Simulation summary

formula & system & functional & remark & average length of the stretching bonds [Å] \\
\hline
dimerized Si(100) slab (2×1 reconstruction, one terminal H per dimer atom) & band of the antisymmetric Mo-Cl stretch of Cl bonded to Mo (the higher in wavenumber of 2 such; one mode per cell) at the reacting site after the step Si-H* + MoCl5 → Si-MoCl4* + HCl, cell area 1.2 nm² & DFT (PBEsol) & the product may have lower forms & 2.231 \\